According to r2SCAN, Ba$_2$Si$_2$O$_5$(OH)$_2$·H$_2$O (Fdd2, orthorhombic) has a hole effective mass along [100] of 6.1 m_0 and a hole effective mass along the c axis of 15 m_0.
At the r2SCAN+U level, Cs$_2$WF$_6$ (P$\bar{3}$m1, trigonal) shows a m$_h$* (ab plane) of 30 m_0 and a hole effective mass along the c axis of 40 m_0.
According to r2SCAN+rVV10, ordered Cs$_{1.5}$K$_{0.5}$Po (P$\bar{4}$m2, tetragonal) has a m$_h$* (ab plane) of 3.9 m_0 and a hole effective mass along the c axis of 1.6 m_0.
According to r2SCAN, Sr$_2$BiMnS$_5$ (Cmc2$_1$, orthorhombic) has a hole effective mass along [100] of 3.1 m_0, a hole effective mass along the c axis of 7.2 m_0 and a hole effective mass along [010] of 16 m_0.
At the r2SCAN level, SrPt$_3$O$_6$ (Cmmm, orthorhombic) shows a hole effective mass along the c axis of 0.33 m_0, a hole effective mass along [010] of 12 m_0 and a hole effective mass along [100] of 24 m_0.
At the r2SCAN level, BaPaMoO$_6$ (P$\bar{3}$1c, trigonal) shows a m$_h$* (ab plane) of 29 m_0 and a hole effective mass along the c axis of 14 m_0.
According to r2SCAN+rVV10, Tl$_2$BiAuBr$_6$ (P1, triclinic) has a hole effective mass along a direction 10° from [110] of 0.70 m_0, a hole effective mass along a direction 13° from [101] of 2.8 m_0 and a hole effective mass along a direction 6° from [011] of 4.1 m_0.
At the r2SCAN level, Cs$_2$CdSnO$_4$ (I$\bar{4}$, tetragonal) shows a m$_h$* (ab plane) of 5.2 m_0 and a hole effective mass along the c axis of 3.5 m_0.
According to r2SCAN+U+rVV10, K$_3$MnCl$_6$ (P2$_1$/c, monoclinic) has a hole effective mass along [010] of 4.7 m_0 and a hole effective mass along [100] of 6.8 m_0.
At the r2SCAN+rVV10 level, PuBr$_4$ (C2/m, monoclinic) shows an effective hole mass along a direction 3° from the a axis of 0.68 m_0, a hole effective mass along [010] of 2.6 m_0 and a hole effective mass at 3° from the normal to the ab plane of 4.0 m_0.
According to r2SCAN+rVV10, C$_{15}$H$_{11}$AsOS$_2$ (Cc, monoclinic) has a valence-band hole effective mass at an angle of 4° to c of 7.8 m_0 and an effective hole mass along a direction tilted 4° from the normal to the b–c plane of 24 m_0.
According to r2SCAN, α-PbF$_2$ has a hole effective mass along [010] of 1.8 m_0, a hole effective mass along [100] of 2.0 m_0 and a hole effective mass along the c axis of 2.1 m_0.
According to r2SCAN+U+rVV10, TlVCl$_3$ (P6$_3$/mmc, hexagonal) has a m$_h$* (ab plane) of 9.1 m_0 and a hole effective mass along the c axis of 8.1 m_0.
At the r2SCAN+rVV10 level, KLiGeCl$_4$ (P2$_1$/m, monoclinic) shows a hole effective mass along [100] of 0.89 m_0, a hole effective mass along [010] of 4.2 m_0 and a m$_h$* (⊥ ab plane) of 6.6 m_0.
At the r2SCAN+U level, Cs$_2$Mn(SO$_4$)$_2$·6H$_2$O (P2$_1$/c, monoclinic) shows an effective hole mass along a direction 21° from the a axis of 36 m_0.
At the r2SCAN+U level, Cs$_2$NaCrO$_4$ (P2$_1$, monoclinic) shows an effective hole mass along a direction tilted 16° from the normal to the b–c plane of 9.5 m_0, a valence-band hole effective mass at an angle of 16° to c of 17 m_0 and a hole effective mass along [010] of 40 m_0.
According to r2SCAN+rVV10, K3LaPr2Te6 (C2/m) has a hole effective mass along [010] of 0.48 m_0, a hole effective mass along [100] of 0.48 m_0 and a m$_h$* (⊥ ab plane) of 2.1 m_0.
According to r2SCAN, FrV2SbO8 (P-3) has a m$_h$* (ab plane) of 9.7 m_0 and a hole effective mass along the c axis of 7.2 m_0.
According to r2SCAN+rVV10, SrSnS$_2$ (Pmn2$_1$, orthorhombic) has a hole effective mass along the c axis of 0.15 m_0, a hole effective mass along [100] of 0.23 m_0 and a hole effective mass along [010] of 4.1 m_0.
At the r2SCAN level, TiO$_2$ (Pnma, orthorhombic) shows a hole effective mass along the c axis of 1.4 m_0, a hole effective mass along [010] of 3.0 m_0 and a hole effective mass along [100] of 3.2 m_0. In experiments on TiO2 (anatase, I41/amd), the hole mass is 0.8 m_e (298 K) and the hole mass is 0.8 m_e.
At the r2SCAN level, BaTiF$_6$ (R$\bar{3}$m, rhombohedral) shows a m$_h$* (ab plane) of 2.5 m_0 and a hole effective mass along the c axis of 10 m_0.
At the r2SCAN+rVV10 level, C$_{12}$H$_{12}$Cl$_4$N$_2$O$_2$U (P$\bar{1}$, triclinic) shows an effective hole mass along a direction 2° from the a axis of 0.94 m_0 and a hole effective mass along a direction 12° from [01$\bar{1}$] of 34 m_0.
According to r2SCAN, NaBS2 (R-3c) has a m$_h$* (ab plane) of 0.62 m_0 and a hole effective mass along the c axis of 3.1 m_0.
At the r2SCAN level, YZn$_3$N$_3$ (P6$_3$/mmc, hexagonal) shows a m$_h$* (ab plane) of 0.63 m_0 and a hole effective mass along the c axis of 3.8 m_0.